LiS₄Sc₃ (space group C2/m), spin-orbit: if heavy / DFT-r2SCAN / logarithmically averaged phonon energy ħω_log: 22.7 meV / clean-limit London penetration depth (r2SCAN, with any spin-orbit correction): 55 nm / r2SCAN superconducting coherence length in the clean limit, including any spin-orbit correction: 3735 nm / λ⟨ω²⟩ (r2SCAN, with any SOC correction): 229 meV²
Ho2PoS2 (space group Immm) / DFT-HSE06 (remark: 4f levels left out) / theoretical minimum direct band gap: 2.60 eV
FeSbSe (space group P21/c) / r²SCAN+rVV10 / ΔE_f: -0.16 eV per atom
BN₃Ti₆(1 0 3̄) surface (space group P2₁/m) / DFT-r2SCAN / work function Φ: 3.85 eV
ternary skutterudite Ge₃Rh₂S₃, temperature: 300, mass of: Rh, mass: 300.0 / Boltzmann equation in r²SCAN, with Rh's mass set to 300 / κ_l,avg (300 K, BTE, r2SCAN, mass of one element modified): 13.27 W/(m K) / largest eigenvalue of κ_lat (r2SCAN, phonon BTE, T = 300 K, one element's mass altered): 13.63 W/(m K) / minimum over directions of the lattice thermal conductivity κ_l at room temperature from r2SCAN Boltzmann transport with mass substitution on one element: 13.09 W/(m K) / κ_L,max/κ_L,min at room temperature (r²SCAN, BTE, mass of one element modified): 1.04 / orientationally averaged lattice thermal conductivity κ_l at room temperature with monoisotopic elements and mass substitution on one species (Peierls–Boltzmann equation, r2SCAN): 13.37 W/(m K) / r²SCAN BTE mode-averaged phonon linewidth normalized by frequency at room temperature with mass substitution on one element: 0.60 %
Ca3TeO6 (space group P21/c) / HSE06, of the electrons alone, at long wavelengths / birefringence: 0.018 / refractive index: 1.809
O₄SiZn₂-III (space group Pnma) / Boltzmann equation in r²SCAN / off-diagonal share of the lattice thermal conductivity at room temperature from r2SCAN Boltzmann transport: 1.90 % / r2SCAN Boltzmann-transport lattice thermal conductivity anisotropy (highest/lowest direction) at room temperature: 1.45 / smallest principal value of the lattice thermal conductivity tensor at room temperature calculated with the r²SCAN functional: 8.80 W/(m K) / mean ratio of phonon line width to phonon frequency at room temperature (DFT-BTE, r2SCAN): 1.25 % / BTE-calculated mean phonon thermal conductivity κ_ph at room temperature using the r²SCAN functional: 11.43 W/(m K)
CaSnO3 (space group R-3) / DFT-r2SCAN / ion-clamped dielectric constant (r²SCAN): 3.58